First-principles data

| crystal | symmetry | system | method | remark | result |
|---|---|---|---|---|---|
| 4H-SiC(000-1), with one H on each top C atom, after adsorbing 6.1 O per nm² | - | 0.98 nm² cell | r2SCAN+rVV10 | a rebuilt layer, which a real surface needn't reach; on the hexagonally stacked one of this polytype's two terraces; this coverage is unstable against its neighbours, or a lower structure was missed; this method missed its lab check on level shifts | vacuum-level shift ΔE<sub>vac</sub> from the unmodified surface, with the slab-interior potential as reference 0.20 eV |
| fluorinated monoclinic HfO2(-111), with 18.3 F per nm² | - | Hf atom (bonded to 3 N and 5 C, and to F of the surface) of intact adsorbed HfCp(NMe2)3, coverage 0.76 per nm² | HSE06 ΔSCF on r2SCAN+rVV10 geometries | its lab check passed, but had no case like this; the surface is metastable, as it has a lower form; a bond of the surface opens; less sure for a transition metal in a compound | Hf 4f7/2 CLS relative to the substrate component -1.34 eV |
| beta-Ga<sub>2</sub>O<sub>3</sub> | - | In<sub>Ga</sub>–Li<sub>Ga</sub> center, charge -1, spin 1/2, on the Ga site with 4 O at a mean 1.84 Å and the Ga site with 6 O at a mean 2.00 Å, about C1 symmetry, nucleus: In with 6 O at 2.06 to 2.21 Å, part of the defect, 2.17 Å from the atom with the most spin | HSE06 | the isotropic part lacks core polarization | indium-115 isotropic HFC constant -101 MHz; ¹¹⁵In dipolar hyperfine coupling T (A∥ = A<sub>iso</sub> + 2T) -3.21 MHz |
| Si(100)-(2×1), with one Cl on each dimer atom | - | etch step F(g) → F (on the site's own Si), with the surface's Si-Si (the named bond) parted (the first reaction of F• near the Si-Si back bond of (*Si)2SiCl2; once the site has reacted with 1 Cl2), 1.18 nm² cell | HSE06-D3(BJ)//r2SCAN+rVV10 with a CCSD(T) cluster correction | not checked against measurements; includes the strain of a crowded layer; its electronic state is in doubt | reaction energy relative to the separated reactants -4.44 eV |
| H abstraction from SiH<sub>4</sub>* forming SiH<sub>3</sub>* and H* on Mo(321) functionalized with 1.8 acac per nm² | - | 1.67 nm² cell, acac: acetylacetonate | r2SCAN+rVV10//rev-vdW-DF2 | not checked against measurements; an adsorbed state may be short-lived; it may split as it lands; the layer has a lower arrangement that the search missed | reaction energy for separately adsorbed reactants and products -2.01 eV |
| decomposition of adsorbed Ni(cyclo[CCHCHCHCH]) to an adsorbed nickel atom and adsorbed cyclo[CCHCHCHCH] on the aluminum-terminated (100) surface of NiAl | - | - | optB88-vdW//rev-vdW-DF2 | the same calculation in rev-vdW-DF2 missed its lab check; the saddle has no imaginary mode on a rigid slab | E<sub>TS</sub> − E<sub>IS</sub>, with the adsorbed reactant as initial state 0.41 eV |
| Ru(0001) surface with a (2×2) overlayer of O in hcp hollows at 0.25 ML coverage | - | gain peak (mostly the C-H stretch of CH3 bonded to N; the 2nd highest in wavenumber of 3 such) in the infrared difference spectrum (after less before, reacting groups only, field normal to the surface, 20 cm-1 line width) of the step Hf(NMe2)4 → Hf(NMe2)3* + NMe2*, cell area 1.0 nm² | r2SCAN+rVV10 | not checked against measurements; the product may have lower forms | increase in I<sub>IR</sub> per cell, reported as one line of the same peak amplitude 5.4 km/mol |
| the reaction SiH3N(CH3)2* → N(CH3)2* + SiH3* on Si-terminated TaSi2(10-12) precovered with 17.7 Ta per nm² | - | 1.53 nm² cell | harmonic transition-state theory on r2SCAN+rVV10//rev-vdW-DF2 | the same calculation in rev-vdW-DF2 missed its lab check on clean surfaces' barriers; the layer has a lower arrangement that the search missed; may be too fast, as any rise to the separated fragments isn't counted; further bonds break past the saddle | log10 of the reactive sticking probability at 300 °C 0.0 |
| amorphous Si<sub>3</sub>N<sub>4</sub> surface bearing 4.3 F nm⁻² and 4.3 NH nm⁻² | - | Al atom (bonded to 3 C, and to N of the surface) of intact adsorbed AlMe3, surface coverage 0.86 nm⁻² | r2SCAN ΔSCF on r2SCAN+rVV10 geometries | not checked against measurements; one small patch, and a learned potential made the glass; the surface is metastable, as it has a lower form | XPS chemical shift of Al 2p3/2 with respect to Al bound to 3 C in gaseous trimethylaluminium -2.59 eV; initial-state component of the Al 2p3/2 core-level shift (CLS) with respect to Al bonded to 3 C in the free AlMe3 molecule -1.34 eV; final-state (screening) contribution to the Al 2p3/2 core-level shift relative to Al bonded to 3 C in gaseous AlMe3 -1.25 eV |
| NH<sub>2</sub>* on Rh(111) bearing 2.5 pre-adsorbed N,N′-dimethylacetamidinate (Me-amd) ligands per nm² | - | 1.57 nm² cell, Me-amd: N,N'-dimethylacetamidinate | rev-vdW-DF2 | this method missed its lab check on clean surfaces; the clean surface's cell may differ in width | coverage-induced change in adsorption energy from the clean surface (positive if weaker) 0.14 eV |
| Si<sub>3</sub>H<sub>8</sub> on the CO-modified CoSi<sub>2</sub>(111) slab (silicon termination, initial CO surface density 3.6 per nm²) | - | surface cell area 1.12 nm² | optB88-vdW//rev-vdW-DF2 | the same calculation in rev-vdW-DF2 missed its lab check on clean surfaces | adsorption energy ΔE<sub>ads</sub> (exothermic negative) -0.65 eV; coverage-induced change in adsorption energy from the clean surface (positive if weaker) -0.02 eV |
| zinc-blende GaAs | No. 216 | Ta<sub>i</sub>, charge +2, spin 3/2, about Td symmetry, nucleus: Ga with 4 As at 2.45 to 2.46 Å, 8.39 Å from the atom with the most spin, mean of 24 alike | DD-PBE0 on HSE06 geometries | - | atomic spin population (Voronoi partitioning) 0.002 electrons |
| diamond-cubic Ge | - | C<sub>Ge</sub>–S<sub>Ge</sub> center, at the measured lattice, charge +1, spin 1/2, about C3v symmetry, nucleus: Ge with 4 Ge at 2.44 to 2.45 Å, 6.37 Å from the atom with the most spin, mean of 3 alike | r2SCAN on HSE06 geometries | the isotropic part lacks core polarization | isotropic component of the germanium-73 hyperfine tensor -1.78 MHz; ⁷³Ge axial hyperfine parameter b (defined by A∥ = a + 2b) -0.38 MHz |
| Sc/V co-doped orthorhombic Pbcn Hf<sub>0.5</sub>Zr<sub>0.5</sub>O<sub>2</sub> with 9.38% Sc and 9.38% V on the cation sites | - | zero pressure, one Hf<sub>13</sub>Zr<sub>13</sub>Sc<sub>3</sub>V<sub>3</sub>O<sub>64</sub> SQS | r2SCAN+rVV10 | - | average AIM (Bader) charge of Sc 2.14 e; average AIM (Bader) charge of Hf 2.73 e; average AIM (Bader) charge of Zr 2.70 e; average AIM (Bader) charge of V 2.38 e; average AIM (Bader) charge of O -1.31 e |
| decomposition of Al(CH<sub>3</sub>)<sub>2</sub>Cl* to Al(CH<sub>3</sub>)<sub>2</sub>* + Cl* over Al/Rh-terminated RhAl(110) in the presence of coadsorbed PF<sub>3</sub> (3.0 nm⁻²) | - | surface cell area 1.01 nm² | harmonic transition-state theory on r2SCAN+rVV10//rev-vdW-DF2 | the same calculation in rev-vdW-DF2 missed its lab check on clean surfaces' barriers; the saddle has no imaginary mode on a rigid slab; may be too fast, as any rise to the separated fragments isn't counted | log₁₀ of the forward rate constant k<sub>f</sub> (s⁻¹) at 200 °C 9.9; log₁₀ of the forward rate constant k<sub>f</sub> (s⁻¹) at 300 °C 10.4; log₁₀ of the forward rate constant k<sub>f</sub> (s⁻¹) at 400 °C 10.8; log10(s<sub>r</sub>) at 300 °C, with s<sub>r</sub> the reactive sticking coefficient without blocking by the layer 0.0 |
| gas-phase protolysis Ta((CH3)3CN)(N(CH3)2)3 + HI → Ta((CH3)3CN)(N(CH3)2)2I + HN(CH3)2 | - | - | PBE0-D3(BJ)//ωB97X-D3(BJ) | the same calculation in ωB97M-V missed its lab check on transition metals' reaction enthalpies | reaction enthalpy ΔH<sub>r</sub> (298 K) -94.0 kJ/mol |
| monoclinic (P21/c) Hf0.5Zr0.5O2 with Pr on 18.8% of the cation sites and compensating vacancies on 4.69% of the O sites | - | stress-free, one quasi-random Hf13Zr13Pr6O61 cell | LDA | - | mean static k value at fixed strain 18.9; smallest principal component of the clamped static dielectric tensor 16.5; middle eigenvalue of the static dielectric tensor at fixed strain 19.2; maximum principal value of the clamped static dielectric tensor (constant strain) 21.1 |
| hydroxylated monoclinic ZrO2(001), with 7.5 bridging OH per nm² | - | band of the O-H stretch of weakly hydrogen-bonded OH bonded to two Zr (one mode per cell) at the reacting site after the step O-H* + MoO2Cl2 → O-MoO2Cl* + HCl, 1.1 nm² cell | r2SCAN+rVV10 | not checked against measurements; the product may have lower forms | infrared intensity per cell for polarization perpendicular to the surface 36 km/mol |
| clean (101) face of TiO<sub>2</sub> in the anatase structure | - | C atom (in C5HF6O2; bonded to O and 2 C; one of 2 alike) of reacted hexafluoroacetylacetone (enol) (split into C5HF6O2 (on Ti) and H (on O)), surface coverage 0.86 nm⁻² | HSE06 ΔSCF on r2SCAN+rVV10 geometries | not checked against measurements; other products may be lower; less sure, as electrons probably drifted into a level that the hole pulls down | core-level C 1s binding-energy shift (relative to C bonded to O and 2 C in gaseous Hhfac, a mean over 2 such atoms) -1.44 eV |
| OH-terminated α-quartz SiO<sub>2</sub>(0001) with 9.7 geminal OH groups per nm² | - | ordered monolayer of the aminosilane C10H16F9NSi (O-H* + R-SiMe2(NMe2) → O-SiMe2R* + HNMe2, R = 1H,1H,2H,2H-perfluorohexyl), packing density 2.44 molecules/nm², 2 per supercell | r2SCAN+rVV10 on rev-vdW-DF2 geometries | not checked against measurements | per-molecule reaction energy ΔE<sub>r</sub> (from the uncoated surface and gaseous reactant, ΔE<sub>r</sub> < 0 favorable) -0.96 eV |
| bare Cu2O(111) | - | reaction Si2Cl6 → SiCl3* + SiCl3* (dissociative adsorption; SiCl3 = trichlorosilyl), 1.24 nm² supercell | HSE06-D3(BJ)//r2SCAN+rVV10 | other bonds change too | calculated final-state band gap E<sub>g</sub> of the thin slab (with surface states, without any gas-phase product) 1.14 eV; highest occupied level of the slab relative to the vacuum level after the reaction and removal of any gaseous product -5.99 eV; lowest unoccupied eigenvalue of the final-state slab (E<sub>vac</sub> = 0, any gas-phase product removed) -4.85 eV |
| a-GaZnO (Ga:Zn = 1:5) | - | O atom (bonded to 1 Ga and 3 Zn; 3.74 Å from the defect) at interstitial H (charge -1; as a hydroxyl; nearest metals Zn at 2.4 Å, Zn at 2.5 Å, Zn at 2.5 Å, Zn at 2.6 Å and Ga at 2.8 Å) | r2SCAN | not checked against measurements; a learned potential made the glass; metals trap two of the electrons, and in HSE06 such forms are almost never as stable as charge +1; includes a lasting rearrangement of the glass; without the cell's charged background, about 0.2 eV higher per unit of positive charge; with the core hole its sign may differ | O 1s XPS binding energy shift (initial-state approximation) referenced to the mean of all O sites in the defect-free film 0.35 eV; change in the atom's initial-state O 1s binding energy on introducing the defect 0.01 eV |
| an O vacancy in amorphous Ga-Zn oxide (Ga:Zn = 1:2) | - | mean over sites | HISS + transition-state theory with r2SCAN prefactors | a learned potential made the glass; not checked against measurements | log₁₀ Γ<sub>v</sub> (Γ<sub>v</sub> in s⁻¹), minimum-barrier vacancy hop, charge +2, T = 100 °C 1.8; log₁₀ Γ<sub>v</sub> (Γ<sub>v</sub> in s⁻¹), minimum-barrier vacancy hop, charge +2, T = 250 °C 5.0 |
| clean Si<sub>0.5</sub>Ge<sub>0.5</sub>(100)-p(2×2) with buckled dimers | - | reacted BCl3 (split into BCl2 (on Ge) and Cl (on Si)), surface coverage 0.82 nm⁻² | r2SCAN on r2SCAN+rVV10 geometries | one random arrangement of the alloy; other products may be lower | vacuum-level shift upon adsorption (vs. the adsorbate-free surface) 0.12 eV |
| H<sub>2</sub> on an unpassivated rutile SnO<sub>2</sub>(110) surface | - | adsorbed as the whole molecule, 0.78 per square nanometre | rev-vdW-DF2//r2SCAN+rVV10 | depends on the slab's thickness; at best metastable, as a reacted form is lower in r2SCAN+rVV10 | adsorbate binding energy E<sub>b</sub> (more negative = stronger binding) -0.17 eV |
| amorphous Si<sub>2</sub>N<sub>2</sub>O with 1.7 NH<sub>2</sub>, 3.4 OH and 3.4 NH per nm² | - | recoil ejection of H from the surface, H bonded to 1 surface O atom and 1.06 Å lower than the highest atom, initial velocity along the outward normal, 1.18 nm² supercell, T = 0 K | r2SCAN molecular dynamics | not checked against measurements; a weaker kick sends it skimming sideways, and might free it in the end; a learned potential made the glass | min. recoil energy required for ejection 7.18 eV; threshold recoil energy normalized to the frozen-atom removal energy 1.34 |
| transition state for diffusion of F into the Al-terminated θ-CuAl2(001) surface | - | 5.5×10¹⁴ F atoms/cm² adlayer (4 per cell), weakest-bound atom, others on the surface, between most stable sites at ≤ 2.15 Å and 2.15–5 Å depth | rev-vdW-DF2 | - | smaller of the two fluorine normal-mode frequencies transverse to the reaction path with the host immobilized 236 cm-1; F local vibrational mode (LVM) frequency, higher of two normal to the migration path, host frozen 324 cm-1 |
| CH<sub>2</sub>CCH<sub>2</sub> on the Si-terminated (111) surface of NiSi<sub>2</sub> precovered with 15.6 Ni/nm² | - | surface cell area 1.15 nm² | optB88-vdW//rev-vdW-DF2 | the same calculation in rev-vdW-DF2 missed its lab check on clean surfaces | adsorption energy ΔE<sub>ads</sub> (exothermic negative) -1.39 eV; coverage-induced change in adsorption energy from the clean surface (positive if weaker) 0.60 eV |
| SiH3SiH2SiH2 adsorbed on Si-terminated tetragonal MoSi2(112) precovered with 9.7 CO per nm² | - | 1.24 nm² cell | rev-vdW-DF2 | the surface itself rearranges; the layer rearranges into a lower form than its reference; an adsorbed state may be short-lived; the layer has a lower arrangement that the search missed; may include a further rebuilding of the surface | shortest adsorbate-surface Si-Si bond length 2.40 Å; longest intra-adsorbate Si-H bond length 1.50 Å; longest Si-Si bond length in the adsorbate 2.36 Å |
| Ga-As bond breaking by HCl(aq) in GaAs modeled as a GaCl<sub>2</sub>(H<sub>2</sub>O)-AsH<sub>2</sub> cluster | - | microsolvated by 3 additional H2O, c(preassociated etchant) = 1 mol/L, entering ligand first adds to the metal center | PBE0-D3(BJ)/SMD//B3LYP-D4 | this method missed its lab check; includes the metal's uptake of water; the metal may hold too few waters | G<sub>rel</sub> of intermediate 2 after coordination of a new non-water ligand to the metal and before bond cleavage (25 °C, reference: separated reactants) 3.8 kJ/mol |
| transition state of the gas-phase abstraction Al(CH3CH(CH3)O)(CH3)2 + H → Al(CH3CH(CH3)O)(CH2)(CH3) + H2 | - | doublet-state reaction | ωB97X-D3(BJ) | - | r(C–H) for the bond being broken 1.34 Å; C–H Mayer BO (bond being broken) 0.48; forming H–H bond length 0.96 Å; Mayer BO (H-H, forming) 0.47 |
| a-In–Ga–Zn–O with cation ratio In:Ga:Zn = 2:1:3 | - | O atom (bonded to 1 In and 2 Zn at 1.85 to 2.06 Å), melt-quench model no. 6, without defects | r2SCAN | such values missed their lab check; a learned potential made the glass | C_Q(¹⁷O) 5.10 MHz; η (EFG) 0.52 |